Computed values

Co4Ga3Ge in Im-3m by r2SCAN, for the best-conducting or the mean polarisation (remark: above a zero of ε1 at 1.37 eV that is too damped to count) -> energy of the lowest plasmon for the best-conducting or the mean polarisation 19.86 eV